Computed values

r²SCAN+D3(BJ) run on CdHg4S2Se3 (Imm2), (010) surface, 8.5 Å film finished: ionization energy = 5.70 eV
DFT-LDA run on calcium titanium tungsten oxide CaTi2WO8 (C2/m, monoclinic), (100) slab, 10.5 Å thick film finished: ionization energy = 7.09 eV
r²SCAN+D3(BJ)-ATM run on Br2Li4NNa (R-3m, rhombohedral), (11-20) slab, 3.8 Å thick film finished: ionization energy = 3.17 eV
N12-SX run on barium bismuth oxide BaBi2O6 (P-31m, trigonal), (11-20) slab, 5.6 Å thick film finished: ionization energy = 8.23 eV
DFT-LDA run on bismuth(III) selenide (R-3c, rhombohedral), (0001) slab, 13.0 Å thick film finished: ionization energy = 5.07 eV
HSE run on TiGeO4 (I-4m2), (100) surface, 5.6 Å film finished: ionization energy = 7.85 eV
HSEsol run on KClF2 (R-3m), (11-20) surface, 8.6 Å film finished: ionization energy = 7.59 eV
GGA-PBEsol run on Cs2MgCl4 (I4/mmm), (100) surface, 10.1 Å film finished: ionization energy = 5.70 eV
TASK run on AlAsGaSb (Pmc2_1, orthorhombic), (010) slab, 7.2 Å thick film finished: ionization energy = 4.78 eV
r²SCAN+D4 run on BiKSeTe (R3m, rhombohedral), (11-20) slab, 10.9 Å thick film finished: ionization energy = 4.55 eV
HSE run on Bi2Sb4SeTe8, sheet (remark: doubtful) finished: ionization energy = 5.39 eV
r²SCAN+D3(BJ)-ATM run on CdMgSeTe (R3m, rhombohedral), (11-20) slab, 6.6 Å thick film finished: ionization energy = 5.79 eV
HSE12s run on potassium lithium chromium oxide KLiCrO4 (I-4, tetragonal), (100) slab, 8.3 Å thick film finished: ionization energy = 8.11 eV
HISS+SOC run on RbK2Bi (P-6m2), (11-20) surface, 9.3 Å film (remark: doubtful: the k-mesh, or the interpolation on it, may be too coarse) finished: ionization energy = 2.84 eV
HSE run on Pb3Se2Te (P-3m1, trigonal), (11-20) slab, 8.8 Å thick film finished: ionization energy = 5.09 eV
r²SCAN run on titanium iron antimonide Ti2Fe3Sb2 (R3m, rhombohedral), (11-20) slab, 4.2 Å thick film finished: ionization energy = 4.18 eV
vdW-DF3-opt2 run on Al3As2InN2 (P3m1, trigonal), (11-20) slab, 9.1 Å thick film finished: ionization energy = 5.03 eV
rev-vdW-DF2 run on K2TiBr4I2 (C2/m), (001) surface, 12.5 Å film finished: ionization energy = 6.14 eV
DFT-LDA run on hafnium triselenide (P2_1/m, monoclinic), sheet, layer number N = 1 finished: ionization energy = 5.44 eV
HSE run on Al2AsP (Pca2_1, orthorhombic), (100) slab, 3.4 Å thick film finished: ionization energy = 6.21 eV
r²SCAN run on CuTa2O6 (Imm2), (100) surface, 5.7 Å film finished: ionization energy = 6.67 eV
TASK run on BaClHO (Pnma, orthorhombic), (010) slab, 11.9 Å thick film finished: ionization energy = 5.68 eV
GGA-PBEsol run on Ga4BAs3Sb2 (R3m), (11-20) surface, 6.0 Å film finished: ionization energy = 4.87 eV
mBEEF run on cadmium mercury zinc telluride CdHg2Zn2Te5 (R3m, rhombohedral), (010) slab, 8.9 Å thick film finished: ionization energy = 5.49 eV